Within r²SCAN+rVV10, intermetallic Sr4Ni (Cmcm) (spin-paired calculation) is found to have a heat of formation of 0.04 eV/atom. Within r2SCAN, ZrSnO4 (zirconium tin oxide) (P2/c) is found to have a heat of formation of -2.77 eV/atom. Within r2SCAN, Zr4GaC3 (zirconium gallium carbide) (P6_3/mmc) is found to have a heat of formation of -0.94 eV/atom. Within r²SCAN+U, CaWF6 (calcium tungsten fluoride) (R-3) is found to have a heat of formation of -3.29 eV/atom. BiP5 (bismuth phosphide) (Cmc2_1) was studied in r²SCAN+rVV10, where its heat of formation equals 0.08 eV/atom. intermetallic SrMg9Ag2 (I4_1/amd) was studied in r2SCAN, where its heat of formation equals -0.12 eV/atom. Within r2SCAN, Zr30GaSn18Si5 (R-3m) is found to have a heat of formation of -0.77 eV/atom. Lu3Ni6Si2 (lutetium nickel silicide) (Im-3m) was studied in r2SCAN, where its heat of formation equals -0.69 eV/atom.